When Sr2VNbO6 (strontium vanadium niobium oxide) in P4/mmm, No. 123 ((001) in-plane biaxial strain of -0.75%) is calculated with PBE, the volume is 12 Å³ per atom.
When an isolated sheet of TiSTe (uniaxial Δa/a0 = +3%, with a the shortest lattice vector) is calculated with r2SCAN, the energy relative to the unstrained cell is 6.189 meV/atom and the uniaxial stress, positive in tension is 1.758 N/m.